First-principles data

When TlBa2LaCu2O7 (space group Pmm2) is calculated with r2SCAN meta-GGA, the average spin moment per Cu atom including induced moments is 0.61 Bohr magnetons. We ran r2SCAN meta-GGA on PdInIrO6 (space group P-31c) and found that its average spin moment per Ir atom including induced moments is 1.95 Bohr magnetons. When KTlOsF6 (space group C2) is calculated with r2SCAN meta-GGA, the average spin moment per Os atom including induced moments is 2 Bohr magnetons. We ran r2SCAN meta-GGA on KFe2Se3 (space group Cmcm) and found that its average spin moment per Fe atom including induced moments is 3.76 Bohr magnetons. We ran r2SCAN meta-GGA on RbPbMn2Br8 (space group P-3) and found that its average spin moment per Mn atom including induced moments is 4.49 Bohr magnetons. We ran r2SCAN meta-GGA on Ag2FeSnS4 (space group I-42m) and found that its average spin moment per Fe atom including induced moments is 4 Bohr magnetons. When RhPd5 (space group P4/mmm) is calculated with r2SCAN meta-GGA, the average spin moment per Rh atom including induced moments is 1.29 Bohr magnetons. When KPbMoF6 (space group P-31c) is calculated with r2SCAN+U, the average spin moment per Mo atom including induced moments is 3 Bohr magnetons.